Crystal, System, Theory, Remark, Minimum Si–O bond length [Å], max. Si-O bond distance [Å], r(Si_surf–O_ads) [Å]
α-cristobalite SiO2(101) slab with 4.9 Si-bound CH3 per nm² of surface, "surface Si atom (bonded to 3 O, and to O of the adsorbate; 2.3 Å below the adsorbate-free surface's top heavy atom) beside reacted O3 (turned into CH3O3 (with CH3 from the slab, on Si)), at a coverage of 0.61/nm²", r2SCAN+rVV10, other products may be lower, 1.60, 1.61, 1.67